First-principles data

Task: estimate the PBEsol on r2SCAN+rVV10 geometries result for perovskite-phase KTaO₃ with Nb occupying 4 of the Ta sites in 8 formula units (Cc structure, single quasi-random supercell, no applied stress, pseudo-cubic axes a, b, c from shortest to longest) (remark: not checked against measurements).
Answer: mean Born effective charge of Nb along a 8.33 e, mean Born effective charge of Nb along b 8.32 e, mean Born effective charge of Nb along c 8.32 e, mean Born effective charge of O along a -3.22 e, mean Born effective charge of O along b -3.21 e and mean Born effective charge of O along c -3.21 e